r2SCAN predicts that Ti4S5 [I4/m] (remark: without LO-TO splitting) has a highest optical phonon frequency at Γ of 394 cm^-1. PET-MAD-S 1.6 (machine-learned potential) predicts that MoZn2 [R-3m, No. 166] (remark: without LO-TO splitting) has a highest optical phonon frequency at Γ of 226 cm^-1. PBEsol predicts that Sc5Nb2O12 [C2/m] (-1.5% biaxial strain in the (100) plane, other dimensions held) (remark: without LO-TO splitting) has a highest optical phonon frequency at Γ of 806 cm^-1. PBEsol gives Ti2MoB6 [P6/mmm, No. 191] (remark: without LO-TO splitting) a highest optical phonon frequency at Γ of 927 cm^-1.